Calculated properties

According to SOGGA, Ag substituting for Zn in Ir3Zn [I4/mmm] (1 in 8) (remark: doubtful: it includes the strain energy of another functional's geometry) has a substitution energy of 1.62 eV.

At the r2SCAN+D3(BJ) level, an In dopant on a Nb site (In_Nb) in NbLi2O3 [C2/m, No. 12] (on 1 of 6 sublattice sites) shows a substitution energy of 2.67 eV.

At the r2SCAN+rVV10 level, Al substituting for Ge (site 1 of 3) in La2Ni3MnGe4 [P-4m2] (1 in 16) shows a substitution energy of 0.08 eV.

At the r2SCAN+SOC level, a La dopant on a Sr site (La_Sr) in ZnRh2Sr3 [R-3c, No. 167] (on 1 of 12 sublattice sites) (remark: doubtful: it includes the strain energy of another functional's geometry) shows a substitution energy of -0.83 eV.

At the rVV10 level, a Bi dopant on a Hf site (Bi_Hf) in HfAt4 [P-1, No. 2] (on 1 of 6 sublattice sites) shows a substitution energy of 2.29 eV.

At the PET-MAD-S 1.6 (machine-learned potential) level, a Cl dopant on a Te site (Cl_Te) in Hg3Se2Te [Cc, No. 9] (on 1 of 6 sublattice sites) shows a substitution energy of -0.84 eV.

According to OFR2, Pb substituting for In in In2Bi2Te5 [P-3m1] (1 in 8) (remark: doubtful: it includes the strain energy of another functional's geometry) has a substitution energy of -0.02 eV.

At the WC level, a La dopant on an Y site (La_Y) in In3AuNi2Y3 [P31m, No. 157] (on 1 of 9 sublattice sites) (remark: doubtful: it includes the strain energy of another functional's geometry) shows a substitution energy of 0.29 eV.

At the PET-OMat-S (machine-learned potential) level, Ta substituting for In in rock-salt InP [Fm-3m] (1 in 16) (remark: doubtful) shows a substitution energy of -0.91 eV.

According to PBEsol, a Ga dopant on a Pb site (Ga_Pb) (site 2 of 2) in Pb2IrLiO6 [R3, No. 146] (on 1 of 8 sublattice sites) has a substitution energy of -0.79 eV.

At the PET-OMAD-S (machine-learned potential) level, a Ta dopant on a Nb site (Ta_Nb) in Mo4Nb [I4/m, No. 87] (on 1 of 5 sublattice sites) shows a substitution energy of -0.13 eV.

According to r2SCAN+SOC, a Pb dopant on a Bi site (Pb_Bi) in BiPd4BaP2 [P4/mmm, No. 123] (on 1 of 4 sublattice sites) (remark: doubtful: it includes the strain energy of another functional's geometry) has a substitution energy of -0.18 eV.